{"formula": "CaNi5", "sg": "P6/mmm", "xc": "r²SCAN", "bulk modulus [GPa]": 139}
{"formula": "orthorhombic Nd4Ni4In", "sg": "Immm, #71", "case": "(010) facet, spin-unpolarized", "xc": "r²SCAN", "electron work function [eV]": 2.49}